Calculated properties

At the DFT-r2SCAN level, rhombohedral Y₆VO₁₂ (space group R-3, #148) (remark: has imaginary modes; without LO-TO splitting) shows a top optical phonon of 690 cm⁻¹.